r2SCAN run on CS2 (carbon disulfide) [P42/mnm, no. 136] (remark: doubtful: it includes the strain energy of another functional's geometry) finished: ΔHf = 0.22 eV atom⁻¹
PBEsol run on PbPtSr [P63/mmc, no. 194] (remark: doubtful: it relaxed to a cell whose proportions differ from the given one's by over 8%) finished: volume = 25.1 Å^3/atom
HSE06 run on Ta2ZnC [R-3m] finished: bulk elastic modulus = 191 GPa
r2SCAN run on InAl3SbAs3 [P1] finished: transverse sound velocity vt of the polycrystalline aggregate = 2.906 km/s, θD from the mean sound velocity = 325.8 K
PBEsol run on Co2Fe2Sn [R-3m, no. 166] (remark: without LO-TO splitting) finished: highest Γ-point phonon frequency = 259 cm⁻¹
GW (G0W0 from r2SCAN) run on Ga5InP4Sb2 [Pmm2, no. 25] finished: calculated energy gap = 1.14 eV
rVV10 run on S8Sn2TiV [P-3m1, no. 164] finished: density of electronic states g(E) within roughly 0.4 eV on either side of the Fermi level = 0.315 states/eV per atom, spin polarisation near the Fermi level = 60.85 %, maximum local spin moment = 1.146 μB
TPSS run on KCN (potassium cyanide) [R3m, no. 160], at a pressure of 20 GPa finished: calculated energy gap = 4.21 eV
DD-r2SCANH run on GeLi2RaSe4 [I-42m, no. 121] finished: calculated minimum direct band gap = 2.943 eV
PBEsol run on NpRu2Si2 [I4/mmm] finished: calculated energy gap = 0.00 eV
HSE06 run on Nb2MoS4Se2 [P-6m2] (remark: doubtful: it includes the strain energy of another functional's geometry) finished: ΔHf = -1.01 eV atom⁻¹
PET-MAD-S 1.6 (machine-learned potential) run on Hg2MgSSe2 [P-3m1, no. 164] finished: volume = 22.1 Å^3/atom